Compound; Symmetry; Theory; Result
cubic MgTiCoPt; F-43m, No. 216; r²SCAN; "Ti 3d PDOS per atom integrated over occupied states 3.0; occupied Ti 3d band centre relative to E_F -2.31 eV; Co 3d PDOS per atom integrated over occupied states 7.9; occupied Co 3d band centre relative to E_F -2.09 eV; Pt 5d PDOS per atom integrated over occupied states 9.1; occupied Pt 5d band centre relative to E_F -4.20 eV"
LaRh2Pt; R-3m; r²SCAN; "La 5d PDOS per atom integrated over occupied states 2.1; occupied La 5d band centre relative to E_F -2.71 eV; La 4f PDOS per atom integrated over occupied states 0.2; occupied La 4f band centre relative to E_F -1.89 eV; Rh 4d PDOS per atom integrated over occupied states 8.2; occupied Rh 4d band centre relative to E_F -2.35 eV"
Ta4CrSi3; I4/mcm; r²SCAN; "Ta 5d PDOS per atom integrated over occupied states 4.2; occupied Ta 5d band centre relative to E_F -2.78 eV; Cr 3d PDOS per atom integrated over occupied states 5.1; occupied Cr 3d band centre relative to E_F -2.39 eV; Si 3p PDOS per atom integrated over occupied states 2.9; occupied Si 3p band centre relative to E_F -4.18 eV"
tetragonal BaZn2Sn2; P4/nmm, No. 129; r²SCAN; "Sn 5p PDOS per atom integrated over occupied states 3.7; occupied Sn 5p band centre relative to E_F -2.55 eV"